{"compound": "low-density a-InGaZnO4 (ρ = 4.75 g/cm³)", "system": "O atom (bonded to 2 In and 1 Ga; 1.91 Å from the defect) at interstitial H (charge -1; as a hydroxyl; nearest metals Zn at 2.4 Å, In at 2.6 Å, In at 2.6 Å, In at 2.9 Å and Zn at 3.2 Å)", "method": "r²SCAN", "remark": "not checked against measurements; a learned potential made the glass; it may ionize in a larger cell; metals trap two of the electrons, and in HSE06 such forms are almost never as stable as charge +1; without the cell's charged background, about 0.2 eV higher per unit of positive charge; with the core hole its sign may differ", "initial-state oxygen 1s core-electron binding energy minus its mean value in the film without defects [eV]": -0.31, "initial-state ΔBE(O 1s) vs. the same atom without the defect [eV]": -0.42}